[r2SCAN+rVV10 on rescaled rev-vdW-DF2 geometries] single Hf dopant replacing a host atom 4.4 Å under the W(110) surface (remark: the same calculation in rev-vdW-DF2 missed its lab check on pure metals): substitution energy (Hf taken from solid Hf, W returned to solid W) = -0.29 eV
[HSE] Y adatom on freestanding monolayer 1T-SnS₂ (remark: such sites, shapes and spins missed their lab check): height of the Y atom above the sheet's outer atomic plane (charge +1) = 0.98 Å, Bader charge of the Y atom (charge +1) = 1.88 e, net spin moment (charge -1) = 0.0 μB, distance from the Y atom to its nearest neighbour, S (charge -1) = 2.50 Å, height of the Y atom above the sheet's outer atomic plane (charge -1) = 0.91 Å, Bader charge of the Y atom (charge -1) = 1.86 e
[HSE06 on r2SCAN geometries] a-InGaZnO (In:Ga:Zn = 1:3:6), Zn atom (bonded to 4 O at 1.90 to 2.17 Å), quenched structure 1, no defects (remark: such values missed their lab check; a learned potential made the glass): quadrupole coupling C_Q of ⁶⁷Zn = 28.1 MHz
[LAK + Landauer transport] fcc Al Σ3(112)[1-10] symmetric tilt GB with Ti solute, dopant on Al site, 5.12 dopant atoms/nm² (remark: the same calculation in r2SCAN missed its lab check on pure metals' clean boundaries; the solute changed the boundary's structure; may not be converged): specific resistance added to the clean boundary's = 0.577 fΩ m², specific resistance = 0.927 fΩ m², mean electron reflection probability = 56.2 %, Landauer conductance per area = 0.6064 ×10¹⁵ S/m²
[HSE] Ga dangling bond (backed by two As and one O) with added H near the interface of Al2O3 on Ga-terminated GaAs(001), 0.7 Å below interface 1 on the GaAs side, top Al₂O₃/cation-terminated GaAs(001) interface (remark: one site in one model): net spin moment (charge state 0) = 0.00 μB
[r²SCAN] a-InGaZnO (In:Ga:Zn = 4:1:1), O atom (bonded to 2 In and 1 Ga; 1.52 Å from the defect) at interstitial H (charge -1; as a hydroxyl; nearest metals In at 2.6 Å, In at 2.6 Å, Zn at 2.7 Å, In at 2.8 Å and In at 2.8 Å) (remark: not checked against measurements; a learned potential made the glass; metals trap two of the electrons, and in HSE06 such forms are almost never as stable as charge +1; without the cell's charged background, about 0.2 eV higher per unit of positive charge; with the core hole its sign may differ): initial-state O 1s binding-energy shift (relative to its element's mean in the defect-free film) = 0.01 eV, initial-state O 1s binding-energy shift (relative to the same atom without the defect) = 0.05 eV
[r2SCAN+rVV10] monoclinic (P21/c) Hf₀.₅Zr₀.₅O₂ with Al on 6.25% and Y on 6.25% of cation sites and compensating vacancies on 3.12% of O sites, zero external stress, random alloy modelled by one Hf₁₄Zr₁₄Al₂Y₂O₆₂ SQS (remark: not checked against measurements): mean optical permittivity = 4.54
[PBEsol on rescaled r2SCAN geometries] TiN (Fm-3m), free-standing 0.57 nm diameter [110] nanowire, 8 atoms per repeat, as Ti4N4, 300 K, current along the wire (remark: not checked against measurements): ballistic conductance (Fermi level shifted by -0.2 eV) = 3.87 G₀, ballistic conductance (Fermi level shifted by -0.1 eV) = 2.94 G₀, ballistic conductance (Fermi level shifted by +0.1 eV) = 0.876 G₀, ballistic conductance (Fermi level shifted by +0.2 eV) = 1.22 G₀
[r2SCAN+SOC + Boltzmann transport with a constant mean free path] lacunar spinel Nb₄GaS₈, r2SCAN lattice parameters and atomic positions (remark: not checked against measurements): transverse orbital magnetoresistance Δρ/ρ (averaged over three axes, with field times mean free path at 100 T nm) = 0.81 %, transverse orbital magnetoresistance Δρ/ρ (averaged over three axes, with field times mean free path at 1000 T nm) = 28 %, longitudinal orbital magnetoresistance Δρ/ρ (averaged over three axes, with field times mean free path at 100 T nm) = 0.14 %, longitudinal orbital magnetoresistance Δρ/ρ (averaged over three axes, with field times mean free path at 1000 T nm) = 2.2 %
[r2SCAN+rVV10] otherwise H-covered Si(001)-2×1, reaction SiHCl3(g) → SiHCl2* + Cl* (dissociative adsorption; SiHCl2 goes to the Ge atom and Cl to the Si atom) at neighbouring atoms of two dimers in one row (bare Si and bare Ge), 2.36 nm² cell (remark: this method missed its lab check on barriers): activation barrier (from the adsorbed state) = 0.27 eV, transition-state energy (relative to the separated reactants) = -0.13 eV, reverse barrier = 2.18 eV, overall barrier (largest rise from any state to a later one) = 0.27 eV
[rev-vdW-DF2] Mo(C₂H₄)F₄/Mo(110) (remark: some starts fell apart, so it may be short-lived): C-C bond length within the adsorbate = 1.50 Å, longest Mo-F bond length within the adsorbate = 2.09 Å
[r²SCAN] the hcp Ru(0001) / Os2Al3-type Ru2Al3(110) junction, listed from the bottom up, matched at 15:3 surface cells, strained by up to 1.8%, each crystal's close-packed rows turned from the last one's by 25° (remark: an idealized interface): interlayer spacing (between the lower Ru and the upper Ru2Al3) = 2.29 Å, shortest Ru-Al distance (between the lower Ru and the upper Ru2Al3) = 2.45 Å, shortest Ru-Ru distance (between the lower Ru and the upper Ru2Al3) = 2.43 Å
[HSE06 ΔSCF on r2SCAN+rVV10 geometries] SiO₂ (amorphous, 4.1 surface OH per nm²), surface O atom (bonded to Si, and to Si of the adsorbate; 0.4 Å below the adsorbate-free surface's top heavy atom) beside the adsorbed product of the step O-SiH2I* + H2O → O-SiH2(OH)* + HI (earlier: SiH2I2 binds at O-H and loses I as HI), coverage 0.69 × 10¹⁴ cm⁻² (remark: its lab check passed, but had no case like this; one small patch, and a learned potential made the glass; the surface is metastable, as it has a lower form; the product may have lower forms): core-level O 1s binding energy (from the vacuum level of the adsorbate-free surface, calibrated to one measured line) = 538.11 eV, core-level O 1s binding-energy shift (relative to the substrate's own line) = -0.06 eV
[HSE] AlN (aluminum nitride), C–O defect pair (C_N–O_N), most stable configuration of each charge state (remark: its two charges lie on unlike sites or axes; not checked against measurements): transition level above valence band (+1/0) = 1.15 eV, pressure coefficient of the transition level's height above the valence band (+1/0) = 1 meV/GPa, pressure coefficient of the transition level's depth below the conduction band (+1/0) = 43 meV/GPa
[LAK + Landauer transport] F at the (10-11)[1-210] symmetric tilt grain boundary in hcp Ru, dopant on Ru site, 7.6 dopant atoms/nm² (remark: the same calculation in r2SCAN missed its lab check on pure metals' clean boundaries; the solute changed the boundary's structure): specific resistance added to the clean boundary's = 0.461 fΩ m², specific resistance = 0.748 fΩ m², mean electron reflection probability = 54.9 %, Landauer conductance per area = 0.7338 ×10¹⁵ S/m²
[HISS] diamond-cubic Ge (Fd-3m), N on Ge's site next to Si on Ge's site, net spin 0 μB at charge +1 and 1 μB at charge 0 (remark: such values missed their lab check): relaxation energy (charge +1, from the geometry of charge 0) = 0.31 eV, Huang Rhys factor (charge +1, from the geometry of charge 0) = 16, effective phonon energy (charge +1, along the +1/0 configuration coordinate) = 19 meV, relaxation energy (charge 0, from the geometry of charge +1) = 0.45 eV, Huang Rhys factor (charge 0, from the geometry of charge +1) = 31, effective phonon energy (charge 0, along the +1/0 configuration coordinate) = 14 meV